Calculated properties

- BaCuSn₂Se₄ [Cmcm]: r2SCAN+rVV10 formation energy -0.9 eV/atom
- Cu₂InF₆ [P1̄]: r2SCAN+U formation energy -2.1 eV/atom
- Cs₂LiGdAt₆ [Fm3̄m]: r2SCAN+rVV10 formation energy -1.4 eV/atom
- K₂Pd₃Tl [R3̄m]: DFT (r2SCAN) formation energy -0.2 eV/atom
- La₃Ge₃Br₂ [C2/m]: r2SCAN+rVV10 formation energy -1.4 eV/atom
- Co3W(PO4)6 [P1]: r2SCAN+U formation energy -1.9 eV/atom
- La₃Pd₄In₂ [C2/m]: DFT (r2SCAN) formation energy -0.8 eV/atom
- Mg₈Pt₂Bi₃ [Cmmm]: DFT (r2SCAN) formation energy -0.4 eV/atom
- Ba₃IrN₃ [P6₃/m]: DFT (r2SCAN) formation energy -0.6 eV/atom
- V₂O₂(AsO₄) [P2₁2₁2₁]: r2SCAN+U formation energy -2.1 eV/atom
- Rb2MnCrS4 [Fddd]: r2SCAN+rVV10 formation energy -1.2 eV/atom
- Er₂PoS₂ [Immm]: r2SCAN+rVV10 formation energy -2.0 eV/atom
- V₂CrNi₉ [P4/mmm]: DFT (r2SCAN) formation energy -0.1 eV/atom
- ZrAu₆In [Pmm2]: DFT (r2SCAN) formation energy -0.3 eV/atom
- NaNdTe₂ [R3̄m]: r2SCAN+rVV10 formation energy -1.6 eV/atom
- V₁₂GaAs₃ [Pmmm]: DFT (r2SCAN) formation energy -0.5 eV/atom